Computed values

The reaction O-H* + Co(iPr-amd)2 → O-Co(iPr-amd)* + HiPr-amd (Co(iPr-amd)2 = bis(N,N'-diisopropylacetamidinato)cobalt) at a full inhibitor layer of (dimethylamino)trimethylsilane (bound by SiMe3(NMe2) + H* → SiC3H9* + C2H7N; 2.8 per nm²) on OH-terminated amorphous SiO2 (4.1 OH nm⁻²) (lateral cell area 1.45 nm², under 10 Pa of gas) was studied in transition-state theory on r²SCAN+rVV10 (remark: not checked against measurements; a higher saddle may lie on the way; from a constrained structure, not a true saddle; one patch of a glass that a learned potential made; the slab has a lower form; the true top may be higher; with estimated vibrations), where its log10 of the net rate per site in s⁻¹, ignoring competing reactions (150 °C) equals -28.4, its log10 of the net rate per site in s⁻¹, ignoring competing reactions (250 °C) equals -24.3 and its log10 of the net rate per site in s⁻¹, ignoring competing reactions (350 °C) equals -21.5. The reaction C6H11O* + H* → C6H12O at a full inhibitor layer of 3-hexyne (bound by hexyne + H* → C6H11*; 3.1 per nm²) on TiN(111) with θ(O) = 1 at the next N sites and θ(H) = 1/3 on top of the O (supercell area of 1.62 nm²) was studied in r²SCAN+rVV10 (remark: this method missed its lab check on layers' densities and losses), where its activation barrier equals 1.82 eV, its reaction energy (to the adsorbed products) equals 1.66 eV, its reaction energy (to the separated products) equals 2.56 eV and its desorption energy of the gaseous product equals 0.91 eV. The reaction WOCl4 → WOCl3* + Cl* at a full inhibitor layer of (dimethylamino)trimethylsilane (bound by SiMe3(NMe2) → SiC5H14N* + ½ H2; 2.0 per nm²) on clean tungsten (110) surface (lateral cell area 1.48 nm², under 10 Pa of gas) was studied in transition-state theory on optB88-vdW//r²SCAN+rVV10 (remark: not checked against measurements; from a constrained structure, not a true saddle; may include the layer's own decomposition; other bonds change too; with estimated vibrations), where its log10 of the net rate per site in s⁻¹, ignoring competing reactions (250 °C) equals 4.1, its log10 of the net rate per site in s⁻¹, ignoring competing reactions (400 °C) equals 4.0 and its log10 of the net rate per site in s⁻¹, ignoring competing reactions (550 °C) equals 4.0. The reaction Ru(dmbd)(CO)3 → Ru(dmbd)(CO)2* + CO (Ru(dmbd)(CO)3 = tricarbonyl(2,3-dimethylbutadiene)ruthenium) on a-HfO2 (F coverage: 6.7 nm⁻²) (supercell area of 1.19 nm²) was studied in r²SCAN+rVV10 (remark: one patch of a glass that a learned potential made; the slab has a lower form), where its Ru-F distance at the transition state (a bond that the reaction forms) equals 2.72 Å, its Ru-C distance at the transition state (a bond that the reaction breaks) equals 2.54 Å, its lower bound on the transition state's imaginary frequency equals 144 cm-1 and its zero-point correction to the transition-state energy (relative to the separated reactants) equals 0.00 eV. Within optB88-vdW//r²SCAN+rVV10, the reaction [C6H6N]* + HfCp2Me2 → Me* + [C6H6N]Hf(C5H5)2Me* (HfCp2Me2 = bis(cyclopentadienyl)dimethylhafnium) at a full inhibitor layer of aniline (bound by aniline → C6H6N* + ½ H2; 1.9 per nm²), less one molecule per cell, on clean ruthenium (0001) surface (supercell area of 1.57 nm²) (remark: not checked against measurements; from a constrained structure, not a true saddle) is found to have a transition-state energy (relative to the separated reactants) of -0.72 eV and an activation barrier (from the adsorbed state) of 0.54 eV. Within transition-state theory on optB88-vdW//r²SCAN+rVV10, the reaction Ru(tmm)(CO)3 → Ru(CO)3* + tmm* (Ru(tmm)(CO)3 = tricarbonyl(trimethylenemethane)ruthenium) at a full inhibitor layer of p-toluidine (bound by toluidine → C7H8N* + ½ H2; 4.0 per nm²), less one molecule per cell, on clean copper (111) surface (lateral cell area 1.48 nm², under 10 Pa of gas) (remark: not checked against measurements; from a constrained structure, not a true saddle; the inhibitors move aside, over an unknown barrier; the top may be a constrained point on the way into the layer; with estimated vibrations) is found to have a log10 of the rate constant of the reaction from the adsorbed state in s⁻¹ (250 °C) of 3.5.